Simulation summary

compound	system	method	remark	¹⁷O C_Q [MHz]
amorphous InGaZnO4	O atom (bonded to 1 In and 3 Zn; 2.53 Å from the defect) at an O vacancy (charge +2; the missing O was bonded to 2 In, 1 Ga and 1 Zn; nearest metals In at 2.3 Å, Zn at 2.4 Å, In at 2.5 Å, Ga at 2.8 Å and Zn at 3.3 Å)	HSE06 on r2SCAN geometries	such values missed their lab check; a learned potential made the glass	2.17